When Ag substitution for Si at the (011) TB of C54 TiSi2 (1 solute atom per 1.13 nm², axes chosen with a < b < c) is calculated with r²SCAN (remark: not checked against measurements), the E_seg at the most stable segregation site, relative to a substitutional site in bulk TiSi2 (negative if bound) is -0.37 eV.